Simulation summary

[PBEsol] PtPdSi2 in Pmn21, -1.2% uniaxial strain along [100]: longest Pd–neighbour distance in the first coordination sphere = 2.891 Å, average lateral strain = 0.454 %
[PBEsol] NiPdSi2 in Pmn21, under uniaxial strain of -1% in the [001] direction: longest Pd–neighbour distance in the first coordination sphere = 2.801 Å, average lateral strain = 0.385 %